bulk solid ScF3 in Pm-3m, etch reaction ScF3(s) + NH3(g) → ScF2(NH2)(g) + HF(g); rev-vdW-DF2//r2SCAN+rVV10 (remark: only r2SCAN+rVV10 has a lab check's verdict); overall reaction energy per atom removed 4.51 eV
(111)-oriented bixbyite Y2O3 with a clean surface, reaction Y* + 3 HCl(g) + 2 pyridine(g) → Y vacancy holding 3 H + YCl3(py)2(g) (py = pyridine) at a top Y atom (originally bonded to 5 O), simulation cell with a 1.94 nm² cross-section parallel to the surface; HSE06-D3(BJ)//r2SCAN+rVV10 (remark: not checked against measurements); overall reaction energy per atom removed -3.03 eV
β-ZrF4(100) bearing one additional ZrF4 unit, reaction Zr* + 4 F* + 4 CH3COOH(g) → Zr(CH3COO)4(g) + 4 HF(g) at the added Zr atom (originally bonded to 6 F), simulation cell with a 1.54 nm² cross-section parallel to the surface; rev-vdW-DF2//r2SCAN+rVV10 (remark: r2SCAN+rVV10 missed its lab check on which materials etch); overall reaction energy per atom removed 2.00 eV
CuCl(110), reaction Cu* + Cl* + Hhfac(g) → Cu vacancy + Cu(hfac)(g) + HCl(g) at a top Cu atom (originally bonded to 3 Cl), 1.60 nm² cell; ωB97M-V//r2SCAN+rVV10 (remark: r2SCAN+rVV10 missed its lab check on which materials etch; the whole slab distorted, so it may not be the real surface); overall reaction energy per atom removed 2.79 eV
fluorinated (-111) surface of monoclinic ZrO2 with 18.0 F atoms per nm², reaction Zr* + 4 F* + 3 CH4(g) → Zr vacancy + ZrF(CH3)3(g) + 3 HF(g) at a top Zr atom (originally bonded to 6 F; already out on the surface, 6.4 Å from its lattice site), rebuilt surface structure, A_cell = 1.33 nm²; ωB97M-V//r2SCAN+rVV10 (remark: r2SCAN+rVV10 missed its lab check on which materials etch; the last uptake includes an O atom's return to its site; the surface has many rebuilt forms, and lower ones may exist; the surface is metastable, as it has a lower form); overall reaction energy per atom removed 9.82 eV
SnF4(001), reaction Sn* + 4 F* + 4 CH3SH(g) → Sn vacancy + Sn(SCH3)4(g) + 4 HF(g) at a top Sn atom (originally bonded to 6 F), 1.65 nm² cell; RPBE//r2SCAN+rVV10 (remark: r2SCAN+rVV10 missed its lab check on which materials etch); overall reaction energy per atom removed 1.17 eV
(10-14) MnCl2 surface, reaction Mn* + 2 Cl* + 2 HNMe2(g) → Mn vacancy + Mn(NMe2)2(g) + 2 HCl(g) at a top Mn atom (originally bonded to 5 Cl), simulation cell with a 1.58 nm² cross-section parallel to the surface; RPBE//r2SCAN+rVV10 (remark: r2SCAN+rVV10 missed its lab check on which materials etch); overall reaction energy per atom removed 3.67 eV
(10-10) LaCl3 surface, reaction La* + 3 Cl* + 2 H2O(g) → La vacancy + LaCl(OH)2(g) + 2 HCl(g) at a top La atom (originally bonded to 8 Cl), simulation cell with a 1.96 nm² cross-section parallel to the surface; ωB97M-V//r2SCAN+rVV10 (remark: r2SCAN+rVV10 missed its lab check on which materials etch); overall reaction energy per atom removed 6.57 eV